At the PET-OMat-S (machine-learned potential) level, Hg2Ge2N3As in C2 shows a volume per atom of 17.3 Å3/atom.
At the DFT-r2SCAN level, VNb2B4 in Immm shows a calculated bandgap energy of 0.00 eV.
According to DFT-HSE06, Ti2ZrHfSi4 in Pm has a calculated bandgap energy of 0.00 eV.
According to DFT-r2SCAN, Sn2Cs2Cl5I in Amm2 (-1% isotropic strain within the (001) plane) has an E_strained − E_unstrained of 1.232 meV/atom and an avg. in-plane stress (+ = tension) of -0.538 GPa.